| formula | case | theory | remark | ΔE_elec of the product complex vs. separated reactants [kJ mol⁻¹] |
|---|---|---|---|---|
| H3PO4-assisted SiH(OH)2-NHSiH3 + H2O reaction (aqueous Si–N cleavage, silicon nitride cluster model) | 3 further explicit waters, etchant at 1 mol/L, associative path | ωB97M-V/SMD//B3LYP-D4 | this method missed its lab check | -99.3 |
| aqueous-phase reaction of HF, aided by H3O⁺, with the silicon nitride model compound Si(NH2)3-NH2 to break the Si–N bond | 3 further explicit waters, etchant at 1 mol/L, its parts already together, associative path | ωB97M-V/SMD//B3LYP-D4 | this method missed its lab check | -300.4 |
| aqueous-phase reaction of HF with Si(SiH3)2(OH)-SiH3 (Si cluster model) that breaks the Si-Si bond | 6 further explicit waters, etchant at 1 mol/L, associative path | ωB97M-V/SMD//B3LYP-D4 | this method missed its lab check | -135.8 |
| reaction of the silicon oxynitride model cluster Si(NH2)3-OSiH3 with H3PO4 in water to break the Si–O bond | 3 further explicit waters, etchant at 1 mol/L, associative path | ωB97M-V/SMD//B3LYP-D4 | this method missed its lab check | -96.2 |